Crystal & System & Functional & Remark & Result \\
\hline
Ni in place of one Ir atom 0.8 Å below the Si-terminated IrSi(011) surface & axes b < a < c & rev-vdW-DF2 & this method missed its lab check on pure metals & ΔE_subst with ferromagnetic Ni(s) as source and Ir(s) as sink -0.05 eV; impurity segregation energy, E(this site) − E(same site type 3.5 Å deep) -0.04 eV \\
Si-terminated (112) slab of tetragonal MoSi2 with Mg substituted at one Si site 0.5 Å below the surface & - & r2SCAN+rVV10 on rescaled rev-vdW-DF2 geometries & the same calculation in rev-vdW-DF2 missed its lab check on pure metals & E_sub (Mg replacing Si, solid Mg and Si as references) -0.08 eV; impurity segregation energy, E(this site) − E(same site type 4.4 Å deep) -1.52 eV \\
chlorine replacing one host atom in the outermost plane of the molybdenum (111) surface & Cl shifts off the site during geometry optimization & rev-vdW-DF2 & this method missed its lab check on pure metals; run without spin, though it may be magnetic; metastable, as the impurity lies lower away from the site & formation energy of substitutional Cl on the Mo site relative to HCl(g) − 1/2 H2(g) and Mo(s) -1.27 eV; impurity segregation energy, E(this site) − E(same site type 5.2 Å deep) -5.13 eV \\
substitutional Sn at a top-layer Ni site of the Ni-terminated δ-Ni2Si(100) surface & c > a > b cell setting & RPBE on rescaled rev-vdW-DF2 geometries & the same calculation in rev-vdW-DF2 missed its lab check on pure metals; the clean slab may be magnetic & substitution energy (Sn taken from solid α-Sn, Ni returned to ferromagnetic solid Ni) -0.42 eV \\